{"compound": "bare Cu(111) as against amorphous SiO2 with 4.1 × 10¹⁴ OH/cm²", "system": "initial uptake of (cyclopentadienyl)tris(dimethylamido)hafnium with no inhibitor, P_prec = 10 Pa", "method": "transition-state theory on r2SCAN+rVV10 (no better than guessing on published processes)", "remark": "this method missed its lab check on sticking probabilities; first steps on ideal surfaces, not a film's selectivity; one patch of a glass that a learned potential made; the slab has a lower form; this approach missed its lab check on selectivity; uptake on Cu(111) may be too high", "log10 of the uptake rate on Cu(111) over that on SiO2 (150 °C)": 0.0, "log10 of the uptake rate on Cu(111) over that on SiO2 (250 °C)": -0.1, "log10 of the uptake rate on Cu(111) over that on SiO2 (350 °C)": -0.8}